Computed values

rev-vdW-DF2 gives Ru(C6H6)(tmm) adsorbed on Ru(0001) (tmm: trimethylenemethane) a d(C_ads–Ru_surf), shortest of 2.26 angstrom, a r_max(Ru–C), adsorbate-internal bonds of 2.31 angstrom and a maximum C-C bond length within the adsorbate of 1.45 angstrom.
rev-vdW-DF2 gives Ir(CH₂CHCH)(CO)₃ on Ir(111) (remark: this method missed its lab check; some starts fell apart, so it may be short-lived) a formation energy w.r.t. Ir(s) + CH₄(g) + H₂O(g) + H₂(g) of 6.33 eV.
RPBE//r2SCAN+rVV10 gives the reaction O-HfCl3* + tBuOH → O-HfCl2(OtBu)* + HCl (co-reactant's ligand exchange; following O-H* + HfCl4 → O-HfCl3* + HCl; the grafted Hf is bonded to one O and one OH of the surface) on hydroxylated α-cristobalite SiO₂(101) with 4.9 single silanols per nm² (1.63 nm² slab cell) (remark: r2SCAN+rVV10 missed its lab check on barriers) an energy barrier measured from the adsorbed state of 0.57 eV, a ΔE‡ measured from the infinitely separated reactants of 0.52 eV, a reverse barrier height with respect to the products in their adsorbed state of 0.08 eV and an overall kinetic barrier for reaction and desorption (largest cumulative climb between any state and a later one) of 0.57 eV.
ωB97M-V/SMD//B3LYP-D4 predicts that the intermediate in the aqueous cleavage of the Ge-H bond of GeF3-H by F⁻ (3 further explicit waters, etchant at 1 mol/L, associative path; at this point: adduct) has a Wiberg bond order (WBO) of the germanium–hydrogen bond to the leaving group of 0.87, an IAO net charge q(Ge) of the central atom of 1.59 e, an IAO charge on the leaving H of -0.12 e and a Ge-O WBO (newly formed bond) of 0.72.
hybrid DFT (HSE06) predicts that Zn on the Ga site next to a substitutional W impurity at the In site (ZnGa–WIn) in monoclinic InGaZnO₄ (IGZO) (P2/m) (cations ordered, energetically most favourable configuration at each charge) (remark: its two charges lie on unlike sites or axes; not checked against measurements) has an E(+/0) - E_VBM of 2.94 eV, a pressure coefficient of ε(+1/0) − E_V of -22 meV/GPa and a d(E_C − E_T)/dp, +1/0 level of 45 meV/GPa.
r2SCAN with a full core hole gives an O atom (neighbours Ga at 1.94 Å (which has 5 O), Ga at 1.97 Å (4 O), Ga at 2.03 Å (6 O), Ga at 2.06 Å (5 O)) in Ga₂O₃ (amorphous) (non-defective cell, melt-quench realization 2, spectrum broadened by 1 eV, photon energies calibrated using the experimental ZnO peak) (remark: such values missed their lab check; a learned potential made the glass) an O K-edge onset energy (σ = 0.25 Mb) of 533.15 eV, an absorption-weighted mean photon energy ⟨E⟩ at the O K edge from 528 to 548 eV of 539.03 eV, a X-ray absorption peak energy E_p (O K edge, 1st of 2 peaks) of 535.0 eV and an energy of the 2nd of 2 peaks in the O K-edge XANES of 539.8 eV.
transition-state theory with Eckart tunneling on ωB97M-V//ωB97X-D3(BJ) gives Cu(acac)2 + Zn(C₂H₅)₂ → Cu(C₂H₅)(acac) + Zn(C₂H₅)(acac) (ligand exchange, gas phase) (acac: acetylacetonate) (remark: not checked against measurements; overstated, as the saddle lies below the reactants) a log10 of the per-collision reaction probability at 100 °C in the high-pressure limit of -3.6, a log10 of the per-collision reaction probability at 200 °C in the high-pressure limit of -4.3, a log10 of the per-collision reaction probability at 300 °C in the high-pressure limit of -4.7 and a log10 of the per-collision reaction probability at 400 °C in the high-pressure limit of -5.0.
DFT (PBEsol) gives anatase TiO2 with 1 Al for Ti and 1 V for Ti in 8 formula units (lowest arrangement found, stress-free, space group P2, the ideal anatase cell's axes a ≤ b, single domain at 0 K and fixed strain) (remark: the same calculation in r2SCAN+rVV10 missed its lab check; a very soft mode makes the permittivity uncertain along one axis; functionals disagree on whether it's polar; the cell is polar, so this may be a frozen ferroelectric's response) a smallest eigenvalue of the static dielectric tensor of 33.9, a second-largest eigenvalue of the total (electronic + ionic) dielectric tensor of 96.8 and a max. principal static k-value of 147.
r2SCAN+rVV10//rev-vdW-DF2 gives CH₃NH₂(a) → CH₃(a) + NH₂(a) on the molybdenum (111) surface (remark: the same calculation in rev-vdW-DF2 missed its lab check) an energy barrier for the surface reaction from the adsorbed initial state of 1.57 eV and an apparent activation energy relative to the gas-phase reactant of 0.19 eV.
r2SCAN+rVV10//rev-vdW-DF2 predicts that the surface reaction cyclo[CH(O)CH₂CHCHCHCHCH₂CH](ads) → cyclo[C(O)CH₂CHCHCHCHCH₂CH](ads) + H(ads) on Cu(111) (remark: the same calculation in rev-vdW-DF2 missed its lab check) has an energy barrier for the surface reaction from the adsorbed initial state of 0.84 eV.
HSE06 on r2SCAN+rVV10 geometries predicts that a free-standing (100) slab of antipolar orthorhombic (Pbca) ZrO₂ with 6 cation layers (indexed with a = 10.1 Å, b = 5.3 Å, c = 5.1 Å, coverage of 1 NH₃ per 27 Å² on each surface) (remark: not checked against measurements; sensitive to the arrangement of H; the k-mesh can miss a band edge) has an EA (bulk band edge, mean of both faces) of 1.02 eV.
rev-vdW-DF2//r2SCAN+rVV10 gives SiHCl3 adsorbed on p(2×2) asymmetric-dimer structure of clean Si(100) (lateral cell area: 1.18 nm²) (remark: this method missed its lab check on desorption) a molecular adsorption energy (negative if bound) of -0.43 eV.
DFT (PBEsol) gives diffusion of interstitial Ar in GaN (gallium nitride) (path: the lowest for long-range travel within one plane, charge 0) (remark: not checked against measurements) an E_mig of 1.09 eV, an activation volume for migration (positive when the barrier increases with pressure) of 1.4 Å³, a strain derivative of the migration barrier for biaxial strain in the (001) plane (tensile positive) of -222 meV/%, a minimum strain derivative of the migration barrier over orientations, uniaxial stress along [100] (tensile strain positive) of -80 meV/% and a maximum strain derivative of the migration barrier over orientations, uniaxial stress along [100] (tensile strain positive) of -64 meV/%.
r2SCAN+rVV10 gives the reaction Al-O + HF → Al-F + H-O of one molecule with one Al-O bond in amorphous phase of Zr₂Al₂O₇ (at one 1.84 Å bond picked for a low transition state, with the attacked Al bonded to 5 O, and the leaving O to 2 Al and 1 Zr at angles of 99° and 106° to the bond, in the product) (remark: a learned potential made the glass; other bonds change too; the molecule falls apart with no barrier; the attacked bond doesn't fully break) an atoms-in-molecules (AIM) charge on the Al undergoing attack of 2.53 e, a Bader charge of the leaving oxygen of -1.45 e, a q_Bader(F of the molecule) of -0.84 e and a transferred-H Bader charge of 0.64 e.
r2SCAN-D4//ωB97X-D3(BJ) gives the gas-phase dissociative ionization e⁻ + Zr(NH2)3(NMe2) → Zr(NH2)3 + NMe2⁺ + 2 e⁻ (remark: not checked against measurements; a ground state's spin is unsure; the ion is taken intact, though it has a lower isomer) a minimum energy thermochemically required for the reaction at 0 K of 12.09 eV.
TASK on r2SCAN geometries gives 3C-SiC (F-43m) with B on 6.25% of the Si sites (3.0×10²¹ cm⁻³) (periodic array of neutral dopants, at the undoped r2SCAN lattice, no spin-orbit coupling) (remark: not checked against measurements) a Fermi velocity relative to that of the undoped band, corrected for supercell zone folding of 1.02, a Bloch spectral weight of the unfolded band at the Fermi level E_F of 90 %, a relative B weight in the band's Fermi-surface states of 3.0 % and a fraction of the band on the replaced host atom prior to doping, at the Fermi surface of 1.7 %.
HSE06 on r2SCAN geometries predicts that Bi substituting for N at an intrinsic stacking fault (ISF) on (111) in cubic BN (boron nitride) (F4̄3m) (q = 0) (remark: not checked against measurements) has an E_seg at the site nearest the fault plane, negative for binding of -0.499 eV.
RPBE//rev-vdW-DF2 gives the reaction SiCl3F* → SiCl2F* + Cl* on Si-terminated Mo3Si(110) (remark: not checked against measurements) a Δ_rE for separately adsorbed species of -0.73 eV.
PBEsol ΔSCF on r2SCAN+rVV10 geometries gives a C atom (in C2H5Zn; bonded to 3 H and C) of reacted ZnEt2 (split into C2H5Zn (on Ge) and C2H5 (on Si)) on Si0.5Ge0.5(100)-(2×1), with one H on each dimer atom (coverage 0.82 per nm²) (remark: its lab check passed, but had no case like this; one random arrangement of the alloy; other products may be lower) a C 1s core-electron binding energy (CEBE) from the adsorbate-free substrate's vacuum level on a scale anchored to one measured line of 289.74 eV.
transition-state theory on r2SCAN+rVV10 predicts that bis(tert-butylimido)bis(dimethylamido)molybdenum adsorbed on a full inhibitor layer of bis(dimethylamino)dimethylsilane (bound by SiMe2(NMe2)2 → SiC4H12N* + C2H6N*; 1.1 per nm²), less one molecule per cell, on bare TiN(100) (1.78 nm² cell) (remark: not checked against measurements; with estimated vibrations) has an activation energy of non-dissociative desorption at 250 °C (Arrhenius) of 3.61 eV, a log10(ν_des / s⁻¹) for desorption of the intact molecule at 250 °C of 24.2, a log10(k_des/s⁻¹) for molecular desorption at 150 °C of -18.8, a log10(k_des/s⁻¹) for molecular desorption at 250 °C of -10.6 and a log10(k_des/s⁻¹) for molecular desorption at 350 °C of -5.0.
PBE0-D3(BJ)/SMD//B3LYP-D4 predicts that the wet-etch step in which aqueous OH⁻ breaks the In-O bond of the In₂O₃ cluster model InF₂(H₂O)-OIn(OH)₂(H₂O) (3 more waters included explicitly, 1 mol dm⁻³ etchant, proceeds by hydrolysis) (remark: this method missed its lab check; includes the metal's uptake of water; the metal may hold too few waters; forms with a further bridge, which can be much lower, were left out) has a ΔG(separated reactants → reactant complex) at 25 °C of -76.9 kJ/mol, a Gibbs free energy of activation for In–O bond cleavage at 25 °C relative to the separated reactants of -41.0 kJ/mol and a free energy of the product complex with respect to the isolated reactants at 25 °C of -53.5 kJ/mol.
DFT (r2SCAN) predicts that a H interstitial defect next to a Hf vacancy defect (Hᵢ–Vac_Hf) in o-hafnium oxide (Pca2₁) (ground-state structure at each charge state q) (remark: not checked against measurements) has a relaxation volume at charge -3, Fermi level at the top of the valence band of 7.1 Å³, a relaxation volume in charge state -3 with the Fermi level at the conduction band minimum of 1.7 Å³, a linear strain dependence of the formation energy under in-plane biaxial tension on (001), defect charge -3, Fermi level pinned at the valence band edge of -75 meV/% and a slope of defect formation energy vs. tensile strain, uniaxial stress along [100], charge -3, Fermi level at the valence band edge of 16 meV/%.
r2SCAN-D4//PBE0-D3(BJ) gives the gas-phase reaction PBr3 + NH3 → PBr2(NH2) + HBr (remark: not checked against measurements) a reaction enthalpy ΔH_r at T = 298 K of 8.8 kJ/mol.
DLPNO-CCSD(T)/CBS//B3LYP-D4 plus ωB97M-V/SMD solvation gives the cleavage of the Si–H bond in the SiH(SiH₃)₂–H cluster model of silicon by F⁻ in aqueous solution (1 further explicit water, etchant at 1 mol/L, associative path) (remark: this method missed its lab check; with so few waters the separated reactants lie too high, so the etchant seems too reactive) a ΔG(separated reactants → reactant complex) at 25 °C of 23.1 kJ/mol, a ΔG_TS1 relative to the sum of the isolated reactants (Si–F bond making, T = 25 °C) of 31.5 kJ/mol, a free energy ΔG of the reaction intermediate referenced to infinitely separated reactants (adduct, 25 °C) of 15.6 kJ/mol, a ΔG(TS2, Si–H cleavage + H transfer) vs. separated reactants at 25 °C of 78.0 kJ/mol and a free energy of the product complex with respect to the isolated reactants at 25 °C of -30.7 kJ/mol.